Computed values

| formula | case | functional | remark | infrared intensity I_⊥ (per cell, field perpendicular to the surface plane) [km/mol] |
|---|---|---|---|---|
| α-cristobalite SiO2(101) slab bearing 4.9 single silanols (≡Si-OH) per square nanometer of surface | band of the bend of OH bonded to Si (the higher in wavenumber of 2 such; one mode per cell) at the reacting site after the step Hf-O-H* + SiCl4 → Hf-O-SiCl3* + HCl (earlier: HfCl4 binds at O-H and loses Cl as HCl, then H2O replaces the grafted group's Cl with OH, releasing HCl (three times)), lateral cell size 1.6 nm² | rev-vdW-DF2 | not checked against measurements; the product may have lower forms | 4.2 |
| β-Si3N4(0001) with 6.0 NH2 and 6.0 NH per nm² | band of the antisymmetric N-H stretch of NH2 bonded to Si (2 modes per cell) at the reacting site after the step N-H* + Hf(NMe2)4 → N-Hf(NMe2)3* + HNMe2, 1.5 nm² cell | r²SCAN+rVV10 | not checked against measurements; the product may have lower forms | 1.3 |
| otherwise H-covered Si(001)-2×1 | band of the rock of CH3 bonded to Si (mixed with the wag of SiH2 bonded to C and Ge; the higher in wavenumber of 2 such; 2 modes per cell) at the reacting site after the step SiH3CH3(g) → SiH2CH3* + H* (at the two atoms of one dimer (bare Ge and bare Ge)), 2.4 nm² cell | PBEsol | not checked against measurements; the product may have lower forms | 100 |